Computed values

Hf on Zr's site next to Y on Zr's site in monoclinic ZrO2 in P21/c was studied in PBE0 (remark: the host may rearrange around Y_Zr(+1)), where its binding energy (positive if they attract) (Hf_Zr(0) + Y_Zr(+1) → Hf_Zr–Y_Zr(+1)) equals 0.01 eV.

An Al_Hf-In_Hf pair in baddeleyite-type HfO2 was studied in DFT-HSE06 (remark: the host may rearrange around Al_Hf–In_Hf(+1); a lower state of Al_Hf–In_Hf(+1) may be missing; the host may rearrange around Al_Hf(+1); the host may rearrange around In_Hf(+1)), where its binding energy (positive if they attract) (Fermi level at the host's own trapped hole's level) equals 1.41 eV.

Within DFT-HSE06, a V_In-H_i pair in ZnGaInO4 in #10 (an ordered alloy) is found to have a binding energy (positive if they attract) (Fermi level at mid-gap) of 2.42 eV and a binding energy (positive if they attract) (Fermi level at the conduction band's bottom) of 2.42 eV.

Within DFT-HSE06, a Ta_Hf-Y_Zr pair in ZrHfO4 in #7 (an ordered alloy) (remark: the host may rearrange around Y_Zr(+1)) is found to have a binding energy (positive if they attract) (Fermi level at the host's own trapped hole's level) of 0.06 eV.

Within DFT-HSE06, an Al_Si-Mg_Si pair in quartz (SiO2) in #154 (remark: the host may rearrange around Al_Si–Mg_Si(0); the host may rearrange around Mg_Si(0)) is found to have a binding energy (positive if they attract) (Al_Si(0) + Mg_Si(0) → Al_Si–Mg_Si(0)) of 1.98 eV.

A S_N-V_N pair in GaN was studied in DFT-r2SCAN, where its binding energy (positive if they attract) (S_N(+1) + v_N(+1) → S_N–v_N(+2)) equals -0.17 eV, its binding energy (positive if they attract) (S_N(+1) + v_N(0) → S_N–v_N(+1)) equals 0.52 eV and its binding energy (positive if they attract) (S_N(+1) + v_N(-1) → S_N–v_N(0)) equals 1.18 eV.

Within PBE0, a N_O-Si_Al pair in alpha-Al2O3 is found to have a binding energy (positive if they attract) (N_O(+2) + Si_Al(+1) → N_O–Si_Al(+3)) of -0.56 eV, a binding energy (positive if they attract) (N_O(+1) + Si_Al(+1) → N_O–Si_Al(+2)) of -0.07 eV, a binding energy (positive if they attract) (N_O(0) + Si_Al(+1) → N_O–Si_Al(+1)) of 0.39 eV, a binding energy (positive if they attract) (N_O(-1) + Si_Al(+1) → N_O–Si_Al(0)) of 1.08 eV and a binding energy (positive if they attract) (N_O(-1) + Si_Al(-1) → N_O–Si_Al(-2)) of 0.60 eV.

A H_i-N_i pair in AlN was studied in DFT-r2SCAN (remark: H_i–N_i(-4) may not be converged), where its binding energy (positive if they attract) (H_i(-1) + N_i(-3) → H_i–N_i(-4)) equals -0.79 eV.

A Be_Si-Ti_Si pair in 4H-SiC in #186 was studied in DFT-HSE06, where its binding energy (positive if they attract) (Be_Si(0) + Ti_Si(0) → Be_Si–Ti_Si(0)) equals 0.22 eV, its binding energy (positive if they attract) (Be_Si(-1) + Ti_Si(0) → Be_Si–Ti_Si(-1)) equals 0.14 eV and its binding energy (positive if they attract) (Be_Si(-2) + Ti_Si(0) → Be_Si–Ti_Si(-2)) equals 0.22 eV.